DFT results

DFT-HSE06 predicts that Pt5Ag3 (Cmmm) has a density of states within about 0.4 eV of the Fermi energy of 0.583 states/eV per atom.
DFT-r2SCAN predicts that a neutral Pt-on-Co antisite in Mn6CoPt (P4/mmm) (32-atom cell) (remark: doubtful: the cells may be in different spin or electronic states, so their differences needn't come from the stated change) has a density of states within about 0.4 eV of the Fermi energy of 0.839 states/eV per atom, a spin polarization near the Fermi level of 11.62 %, a net spin magnetisation per cell of 50.32 μB and a maximum spin magnetic moment on a single atom of 3.131 μB.
r2SCAN-L predicts that Ga substituting for Co (next to 1 Cu, 1 In and 6 Sb) in In3Cu2Co2Sb3 (P3m1) (1 in 6) has a density of states within about 0.4 eV of the Fermi energy of 0.490 states/eV per atom.
AM05 gives Ta substituting for V in VNi3Se4 (P-43m) (1 in 4) a density of states within about 0.4 eV of the Fermi energy of 0.870 states/eV per atom.
mBEEF predicts that V(Ti)^× in tetragonal Al2 Ti1 (#139) (supercell size: 27 atoms) has a density of states within about 0.4 eV of the Fermi energy of 0.605 states/eV per atom.
DFT-PBEsol gives As substituting for P in Pa3P4 (I-43d) (1 in 16) a density of states within about 0.4 eV of the Fermi energy of 1.310 states/eV per atom.
HSE12s predicts that SrCuSi2 (P21/m) has a density of states within about 0.4 eV of the Fermi energy of 0.276 states/eV per atom.
HISS gives V(Ti)^× (site 1 of 2) in tetragonal Al1 Ti3 (#139) (supercell size: 36 atoms) a density of states within about 0.4 eV of the Fermi energy of 0.671 states/eV per atom.
DFT-r2SCAN gives Na substituting for La in La2Cu2O5 (Pbam) (1 in 8) a density of states within about 0.4 eV of the Fermi energy of 0.211 states/eV per atom.
r2SCAN+SOC predicts that Cd(Al) (10-fold site) in orthorhombic Al1 La1 (#63) (sublattice concentration 1/16) has a density of states within about 0.4 eV of the Fermi energy of 0.620 states/eV per atom.
r2SCAN+rVV10 predicts that MgPd2Ga (P4/mmm) has a density of states within about 0.4 eV of the Fermi energy of 0.385 states/eV per atom.
BEEF-vdW predicts that V(La)^× in trigonal Au3 La2 Zn6 (#157) (supercell size: 33 atoms) has a density of states within about 0.4 eV of the Fermi energy of 0.574 states/eV per atom.
DFT-r2SCAN predicts that a neutral Ca-on-Mg antisite in BaCaMgZn (F-43m) (32-atom cell) has a density of states within about 0.4 eV of the Fermi energy of 0.839 states/eV per atom.
HSEsol gives Nb(Cr) in tetragonal Cr1 In1 Pt6 (#123) (sublattice concentration 1/4) a density of states within about 0.4 eV of the Fermi energy of 0.527 states/eV per atom, a spin polarization near the Fermi level of 13.48 %, a net spin magnetisation per cell of 10.55 μB and a maximum spin magnetic moment on a single atom of 3.378 μB.
DFT-r2SCAN gives V(Cu)^× in hexagonal Ca1 Cu2 Zn9 (#191) (supercell size: 36 atoms) a density of states within about 0.4 eV of the Fermi energy of 0.259 states/eV per atom.
DFT-r2SCAN gives a neutral B interstitial in LaMnSiN (P4/nmm) (32-atom cell) a density of states within about 0.4 eV of the Fermi energy of 0.382 states/eV per atom, a spin polarization near the Fermi level of -23.14 %, a net spin magnetisation per cell of 15.19 μB and a maximum spin magnetic moment on a single atom of 2.369 μB.